First-principles data

formula & case & theory & remark & isotropic ²⁷Al hyperfine coupling a [MHz] & axial ²⁷Al hyperfine coupling b (A∥ = a + 2b) [MHz] \\
\hline
aluminum nitride & nearest-neighbor Zn_Al–V_Al pair, charge 0, spin 1, about Cs symmetry, nucleus: Al with 4 N at 1.85 to 1.90 Å, 4.66 Å from the atom with the most spin, mean of 2 alike & PBEsol on HSE06 geometries & the ground state is unsure; may be spin-contaminated; the isotropic part lacks core polarization & 8.98 & -0.34 \\